Within r²SCAN+rVV10, the (010) surface of Ra3Te4Zn (space group Pnma) is found to have a γ_surf of 0.44 J m-2. Al4Cu3O8Rb (space group R-3m) was studied in DFT-r2SCAN, where its bulk modulus K equals 170 GPa.